Computed values

Calculations on Bi3SbO2S4 [Cm, no. 8] (external pressure of 4.5 GPa) with r2SCAN meta-GGA yield a distance from oxygen to the furthest atom in its first coordination sphere of 2.212 Å and a relative change in volume ΔV/V0 of -12.46 %.